{"formula": "MoZrSe3Te", "sg": "P3m1, trigonal", "case": "under biaxial strain of -1% in the (0001) plane", "xc": "PBEsol+DMFT", "long-time d-shell moment in the paramagnet (maximum over sites) [μ_B]": 0.000, "largest instantaneous d-electron local moment [μ_B]": 1.785, "QP mass enhancement": 1.001}
{"formula": "Ga3BSb4", "sg": "P-4m2", "xc": "r2SCAN0", "theoretical VBM–CBM gap [eV]": 1.23}